Ga<sub>4</sub>NP<sub>3</sub> in R3m, silicon at the phosphorus position (site 2 of 3), 1 out of 12 | SevenNet-l3i5+D3(BJ) (machine-learned potential) | energy of substitution 1.4 eV
ZrGe<sub>2</sub>N<sub>4</sub> in R3m, aluminum at the germanium position (3-fold site), 1 out of 8 | r2SCAN | energy of substitution -1.3 eV
InSn3 in I4/mmm, Pb substituting for In, 1 in 8 | HSE06 (remark: doubtful) | energy of substitution 0.0 eV
TaW3Se6Te2 in P3m1, As substituting for Te (next to 3 Ta), 1 in 6 | LDA (remark: doubtful: it includes the strain energy of another functional's geometry) | energy of substitution 0.6 eV
LaPtAuGa<sub>2</sub> in Cmme, iridium at the platinum position, 1 out of 6 | SG4 (remark: doubtful: it includes the strain energy of another functional's geometry) | energy of substitution 0.9 eV
Ta<sub>4</sub>Nb<sub>4</sub>AsP<sub>7</sub> in Cm, zirconium at the tantalum position (site 2 of 4), 1 out of 8 | HSE06 | energy of substitution -0.4 eV
Ca<sub>3</sub>GeN in Pm-3m, lead at the germanium position, 1 out of 8 | SevenNet-0 (machine-learned potential) | energy of substitution 0.0 eV
Ru<sub>3</sub>Rh in P6<sub>3</sub>/mmc, manganese at the ruthenium position, 1 out of 18 | r2SCAN+rVV10 | energy of substitution -0.4 eV
alpha-AlF<sub>3</sub> in R-3c, chlorine at the fluorine position, 1 out of 24 | LDA (remark: doubtful: it includes the strain energy of another functional's geometry) | energy of substitution 4.0 eV
HfCoSi in Pnma, gold at the cobalt position, 1 out of 8 | vdW-DF-cx (remark: doubtful: it includes the strain energy of another functional's geometry) | energy of substitution 1.0 eV
Y2ScGa2 in P4/mbm, Gd substituting for Y, 1 in 12 | HSE06 (remark: doubtful: it includes the strain energy of another functional's geometry) | energy of substitution 0.2 eV
Sn2Ge5 in P-1, Sb substituting for Ge (site 2 of 5), 1 in 20 | optB86b-vdW (remark: doubtful: it includes the strain energy of another functional's geometry) | energy of substitution 0.4 eV
chalcopyrite ZnGeAs<sub>2</sub>, bismuth at the germanium position, 1 out of 8 | PET-OMAD-S (machine-learned potential) | energy of substitution 1.1 eV
Ta<sub>4</sub>ZnGaC<sub>2</sub> in P-6m2, tin at the gallium position, 1 out of 4 | TM (remark: doubtful: it includes the strain energy of another functional's geometry) | energy of substitution 0.5 eV
Zr<sub>2</sub>V<sub>3</sub>Cr in R-3m, niobium at the vanadium position, 1 out of 12 | PBEsol | energy of substitution 0.1 eV
monoclinic ZnWO<sub>4</sub>, phosphorus at the zinc position, 1 out of 8 | r2SCAN | energy of substitution 2.9 eV
Mg<sub>4</sub>Pd<sub>3</sub>In in P4/mmm, aluminum at the magnesium position, 1 out of 16 | LDA (remark: doubtful: it includes the strain energy of another functional's geometry) | energy of substitution -0.2 eV
ilmenite-type ZnSiO<sub>3</sub>, antimony at the silicon position, 1 out of 8 | HSE06 | energy of substitution 7.0 eV
Cd<sub>2</sub>Sn<sub>2</sub>PSb<sub>3</sub> in C2, lead at the tin position, 1 out of 8 | PET-OMat-S (machine-learned potential) | energy of substitution 0.5 eV
MgCu<sub>2</sub>Zn<sub>10</sub> in P-1, gold at the copper position (site 2 of 2), 1 out of 4 | r2SCAN | energy of substitution -0.1 eV
YSc2Al3N6 in P-3m1, C substituting for N (next to 6 Al), 1 in 24 | r2SCAN (remark: doubtful: it includes the strain energy of another functional's geometry) | energy of substitution 3.7 eV
chalcopyrite AgAlS<sub>2</sub> in I-42d, boron at the aluminum position, 1 out of 10 | PBEsol | energy of substitution 2.1 eV
AuSe<sub>6</sub>Br<sub>2</sub> in P-1, chlorine at the bromine position, 1 out of 6 | rVV10 | energy of substitution 0.0 eV
Mg3Cd2Zn3O8 in Cm, N substituting for O (site 4 of 8), 1 in 16 | MACE-MPA-0 (machine-learned potential) | energy of substitution 5.2 eV
CaMoSiO<sub>5</sub> in C2/c, indium at the silicon position, 1 out of 4 | HSE06 | energy of substitution 5.1 eV
Sr<sub>2</sub>Pd<sub>3</sub>InGe<sub>4</sub> in C222, antimony at the germanium position (site 2 of 3), 1 out of 12 | optB88-vdW (remark: doubtful: it includes the strain energy of another functional's geometry) | energy of substitution 0.0 eV
Ga4Al3Sb7 in R3, Ge substituting for Ga (site 2 of 2), 1 in 8 | HSE06 | energy of substitution 1.5 eV
Co<sub>4</sub>Al<sub>13</sub> in Pnnm, silicon at the aluminum position (site 8 of 15), 1 out of 78 | HSE06 | energy of substitution 0.6 eV
Ta<sub>2</sub>WMoCo<sub>8</sub> in P3m1, scandium at the tantalum position (next to 12 Co, 3 Ta and 1 W), 1 out of 6 | MACE-MPA-0 (machine-learned potential) | energy of substitution 0.0 eV
ZrPd<sub>6</sub>Si<sub>4</sub> in P-6m2, cadmium at the palladium position (11-fold site), 1 out of 36 | r2SCAN+SOC (remark: doubtful: it includes the strain energy of another functional's geometry) | energy of substitution 1.9 eV
Sc2AgGa in P4/mmm, Zn substituting for Ga, 1 in 8 | HSE06 | energy of substitution 0.5 eV
gamma-Ti<sub>3</sub>O<sub>5</sub>, silicon at the oxygen position (site 1 of 3), 1 out of 20 | PBEsol | energy of substitution 8.0 eV